Calculated properties

formula	symmetry	system	theory	remark	result	measured
C4H4Cl2HgN2	C2/c	-	HSE06+D3(BJ)	-	formation energy -0.12 eV per atom	-
Heusler NbNi2Sn	-	-	LDA	-	c44 84.43 GPa; Voigt-Reuss-Hill Poisson ratio ν_VRH 0.401; polycrystalline P-wave velocity 5.199 km s⁻¹; polycrystalline transverse sound velocity 2.116 km s⁻¹; θ_D from the mean sound velocity 296.3 K	Debye temperature = 208 K (Heusler)
HfSi4C4Sn	Cm	(001) biaxial strain, ε_∥ = +3%, ε_⊥ = 0	PET-MAD-S 1.6 (machine-learned potential)	-	energy difference ΔE with respect to the unstrained lattice 26.21 meV/atom; average in-plane normal stress (+ tensile, − compressive) 9.539 GPa	-
Al2SSe2	I4_1md	-	rSCAN	doubtful: it includes the strain energy of another functional's geometry	formation energy -1.07 eV per atom	-
Ti4CuAl	P4/mmm	+0.75% (110) biaxial strain	LDA (VWN)	-	near-Fermi-level density of states (DOS, window half-width ≈ 0.2 eV) 0.933 states/eV per atom	-
Hf3Au5	P4/mmm	-	PBEsol	-	formation energy -0.59 eV per atom	-
Lu2S3	Pnma	uniaxially strained by -1% along [001]	r2SCAN	-	electron effective mass m* 0.43 m_0	-
Ge4SSeTe2	I-42m	-	PBEsol	-	reflectivity R(λ = 589 nm) 42.69 %; refractive index at a wavelength of 589 nm 2.867; absorption index k at 589 nm 2.249; refractive index at a wavelength of 193 nm 1.152; absorption index k at 193 nm 2.106	-
LuBiO3	R3c	-	HSE06+BSE	doubtful	electron–hole binding energy of the lowest direct excitonic state 0.501 eV; E_X (lowest bright state) 4.168 eV; n(589 nm) with excitonic effects 2.313	-
CdTiN2	I-42d	-	MACE-MPA-0 (machine-learned potential)	-	mean atomic volume 14.1 Å³/atom	-
NpRu2	Fd-3m	-	r2SCAN	doubtful	calculated bandgap energy 0.00 eV	-
C12H12CrO6	R3	at a pressure of 1.5 GPa	HSE06+D3(BJ)	-	calculated bandgap energy 4.46 eV	-
YTiPt6	P4/mmm	-	PBEsol	-	bulk modulus K 226 GPa	-
Lu2Cu2SrPbTe6	Amm2	-	PBEsol	-	lowest optical phonon frequency at Γ (imaginary shown as negative) 28.02 1/cm	-
PtCu5	P2/m	-	optB88-vdW+SOC	-	calculated bandgap energy 0.00 eV	-
Co2Pt	Cmcm	uniaxially strained by -3.6% along [100]	r²SCAN+rVV10	-	mean atomic volume 12.2 Å³/atom	-
InGaAl4Se6	Cm	-	rev-vdW-DF2	-	electron effective mass m* 0.26 m_0	-
Mn	Im-3m	at a pressure of 10 GPa	PBEsol	doubtful	enthalpy with the P63/mmc phase taken as zero 108.5 meV/atom	-
MnGeTe3	R-3	magnetic moments reversed on every other (0001) plane	r²SCAN+rVV10	-	magnetization M 0.00 μ_B/atom	-
wurtzite ZnSe	P6_3mc	uniaxially strained by +3% along [11-20]	r2SCAN	-	hole effective mass m_h* harmonically averaged over directions 0.349 m_0; energy difference ΔE with respect to the unstrained lattice 4.852 meV/atom; tension-positive uniaxial stress 2.251 GPa	unstrained ZnSe (phase not stated): hole mass = 0.6 m_e (300 K, zincblende and wurtzite not distinguished)
PuAl3	Pm-3m	-	r²SCAN-L	not the ground state; doubtful	near-Fermi-level density of states (DOS, window half-width ≈ 0.2 eV) 1.532 states/eV per atom; DOS spin polarization near E_F 69.21 %; maximum atom-resolved spin moment 5.006 μB	-
MnAs2O6	P-31m	up-up-down spin configuration	WC	-	maximum atom-resolved spin moment 4.511 μB; energy difference ΔE with respect to the FM-initialised solution -16.42 meV per Mn atom	-
HgZnS2	R3m	-	AM05	-	formation energy -0.41 eV per atom	-
Ag4In3Sn3	P2/c	at the lattice parameters of Ni4In3Sn3	N12	-	near-Fermi-level density of states (DOS, window half-width ≈ 0.4 eV) 0.299 states/eV per atom	-
K2MnFCl4	P4/mmm	-	PBEsol	-	mean atomic volume 24.6 Å³/atom	-
Zn2HgTe3	P1	uniaxially strained by +2.4% along [001]	PBEsol	-	energy difference ΔE with respect to the unstrained lattice 2.706 meV/atom; tension-positive uniaxial stress 1.345 GPa	-
Cr6Al2GaB6	C2/m	+3% (100) biaxial strain	r2SCAN	-	near-Fermi-level density of states (DOS, window half-width ≈ 0.4 eV) 0.625 states/eV per atom; energy difference ΔE with respect to the unstrained lattice 26.47 meV/atom; average in-plane normal stress (+ tensile, − compressive) 14.28 GPa	-
Na2MnSnO4	P2/m	FM spin arrangement	r2SCAN	-	formation energy -1.94 eV per atom	-
Li6UO6	R-3m	+2% biaxial strain in the (0001) plane	HSE06	-	calculated bandgap energy 4.05 eV	-
Hf3Ti2Se9Te	P3m1	-	rev-vdW-DF2	-	mean atomic volume 24.1 Å³/atom	-
Ti2RuNiBi2	I-42d	-	PBEsol	without LO-TO splitting	highest-frequency Γ mode without LO–TO splitting 259 1/cm	-
Y4AsN2Se	P2/m	-	LDA	-	formation energy -1.89 eV per atom	-